Calculated properties

We ran r2SCAN+D3(BJ) on a two-dimensional structure of GeAsSe in Pnna (2L) and found that its directional harmonic mean hole mass ⟨1/mh*⟩⁻¹ is 1.243 m_e.

When a two-dimensional structure of NbSnS4 in C2/m (number of layers: 1) is calculated with PBE+D3(BJ), the energy of cleavage is 0.42 J/m².

When a neutral vacant Nb site (VNb) (next to 4 As and 2 P) in ordered NbAs0.5P0.5 in Imm2 (in-plane biaxial strain of +2%, (001)-oriented ({001} in the tetragonal setting), supercell size 36 atoms) is calculated with PBE, the DOS within ~0.4 eV of EF is 0.450 states/eV per atom.

We ran PET-OMat-S (machine-learned potential) on a neutral vacant In site (VIn) in CuAu-ordered In0.5Ga0.5Sb (32-atom supercell, referenced to the pure elements) and found that its formation energy is 1.87 eV.

We ran LDA on a film with its surfaces parallel to the (010) planes of lead telluride (thickness ~8 Å, Se replacing the outermost Te atoms) and found that its CBM depth below vacuum is 4.59 eV.

When Mn substituting for Cr in C15 NbCr2 in Fd-3m (1 in 16) is calculated with PBE, the substitution energy E_sub is -0.15 eV.

When face-centered tetragonal indium (0 0 1) (6.5 Å slab) is calculated with PBE (remark: doubtful: it includes the strain energy of another functional's geometry), the E_surf is 0.32 J/m². As measured, In (I4/mmm) has a mean surface energy of 0.674 J/m² (high temperature, near melting point).

When Pb4SnSe5 (1 0 0) in I4/mmm (6.4 Å slab) is calculated with PBEsol, the mean NN distance is 2.846 angstrom, the geometric slab thickness excluding atomic radii is 4.218 angstrom and the minimum nearest-neighbour distance is 2.727 angstrom.

We ran PBEsol on the (11-20) surface of Pb5S3SeTe in R3m (4.3 Å film) and found that its ionization potential (IP) is 4.78 eV.

We ran vdW-DF2 on ordered Ge0.5Si0.5O2 (1 1 0) in C2221 (15.2 Å slab) (remark: doubtful: it includes the strain energy of another functional's geometry) and found that its E_surf is 1.17 J/m².

When Co2Pd (0 0 1) in Immm (7.9 Å slab) is calculated with MEAM (force field), the E_surf is 2.11 J/m².

When ordered Na0.5Li0.5Ta0.25Nb0.75O3 in R3 is calculated with r2SCAN+D3(BJ) (remark: doubtful: the cell and its end members may not have kept one structure), the mixing enthalpy with respect to R3 NaLiNb2O6 and R3 NaLiTa2O6 is 1.430 meV atom⁻¹.

We ran MACE-MPA-0+D3(BJ) (machine-learned potential) on a neutral Ga antisite on the In site (GaIn) in InGaO3 in R-3 (40-atom supercell, referenced to the pure elements) and found that its formation energy is -0.45 eV.

When As substituting for P in KH2PO3Te in Cm (1 in 4) is calculated with r2SCAN, the length of lattice vector a is 6.737 angstrom, the b-axis lattice constant is 6.483 angstrom, the unit-cell parameter c is 6.457 angstrom, the average bond length at the dopant site (3 nearest neighbors) is 1.737 angstrom and the change in average atomic volume is 1.288 %.

When Li3Cl2Br in P3m1 is calculated with PBE0, the calculated widest DOS gap near the Fermi level EF is 6.957 eV and the calculated energy separation between the highest filled and lowest empty states is 6.957 eV.

We ran r2SCAN on VSn2 in Fddd and found that its DOS within ~0.4 eV of EF is 0.636 states/eV per atom.